First-principles data

ordered Ta0.8Nb0.2W (Cmmm) | r²SCAN | average bond length from Nb to its 8 closest atoms 2.803 Å
ordered LiBr0.5I0.5 (I-42d) | PBEsol | lowest zone-center optical phonon frequency (negative if imaginary) 48.33 cm-1 | relative permittivity εr (electronic contribution, averaged over directions) 3.108 | orientationally averaged refractive index in the long-wavelength limit 1.763 | Δn (ne − no) 0.003
Mg4ZnGa (110) surface (P4/mmm), slab thickness = 4.6 Å | HSE06 | calculated bandgap energy 0.0 eV
Ni2AgAl3 (P4/mmm) | PBEsol+DMFT | largest screened d-shell local moment in the paramagnetic phase 0.025 Bohr magnetons | max. instantaneous d moment 0.924 Bohr magnetons | m*/m_band 1.100
MoPt5Cu4 (P4/mmm), (101) surface, 8.2 Å film | HSE06 (remark: doubtful: it includes the strain energy of another functional's geometry) | surface formation energy 2.0 J/m2
CaCu4Al7Pb (P1), far pair | r2SCAN+rVV10+SOC (remark: doubtful: it includes the strain energy of another functional's geometry) | defect–defect interaction energy (negative if attractive) 0.147 eV
Au6Zn8Sn (R-3), point defect Co_Zn (6-fold site), 1 of 16 replaced | BEEF-vdW (remark: doubtful: it includes the strain energy of another functional's geometry) | substitutional energy 1.5 eV
AgCu7 (Cmmm), neutral point defect V_Ag, Cu-rich case, periodic cell with 32 atoms | HSE06 (remark: doubtful: it includes the strain energy of another functional's geometry) | ΔEf 1.1 eV
Ni6InSb (P-6m2), neutral Ni vacancy (site 1 of 2), 24-atom cell | rMS-RPBEl | average DOS within approximately ±0.4 eV of the Fermi level 0.917 states/eV per atom
Cs3Rb2CuSb2 (R-3m) | PET-OMat-S (machine-learned potential) | cell volume per atom 44 A^3/atom
Ba2SrPbO5 (P-42m) | r²SCAN (remark: doubtful: the cell and its end members may not have kept one structure) | energy of mixing ΔE_mix (reference states: Ba3PbO5 and Sr3PbO5, both in space group P-43m) 1.113 meV atom⁻¹
CdZn2Se3 (010) surface (Cc), slab thickness = 18.4 Å | MACE-MPA-0+D3(BJ) (machine-learned potential) | surface formation energy 0.5 J/m2
Ba3Zn2Sn2 (C2/m), point defect Al_Zn, 1 of 8 replaced | r²SCAN | substitutional energy 0.1 eV
MgCd3S3Se (010) surface (Cm), slab thickness = 10.3 Å | MS1 | calculated Eg (direct) 2.302 eV
Rb2Li2SeTe (P4mm) | DD-RSH-CAM | calculated bandgap energy 3.9 eV
Ba2AuSb (110) surface (Fm-3m), slab thickness = 8.6 Å | HSE06 | surface formation energy 0.5 J/m2